Compound, Symmetry, Case, Functional, Remark, Result
the gas-phase reaction MoCl5 + Si(CH3)(OSiH3)3 → Mo(CH3)Cl4 + SiCl(OSiH3)3, -, second reactant: a molecular model of a methyl; surface modeled: a low-k organosilicate, transition-state theory with Eckart tunneling on PW6B95-D3(BJ)//ωB97X-D3(BJ), not checked against measurements, base-10 logarithm of the limiting high-pressure rate constant k∞ in cm³ molecule⁻¹ s⁻¹ at 100 °C -36.5; base-10 logarithm of the limiting high-pressure rate constant k∞ in cm³ molecule⁻¹ s⁻¹ at 200 °C -32.4; base-10 logarithm of the limiting high-pressure rate constant k∞ in cm³ molecule⁻¹ s⁻¹ at 300 °C -29.7; base-10 logarithm of the limiting high-pressure rate constant k∞ in cm³ molecule⁻¹ s⁻¹ at 400 °C -27.7
rutile TiO2, P42/mnm, "As on Ti's site, with the pure elements as reservoirs", rev-vdW-DF2 with HSE06 band edges, not checked against measurements, formation energy for EF in the middle of the band gap 5.65 eV; thermodynamically stable charge state at EF = E_VBM + Eg/2 1 e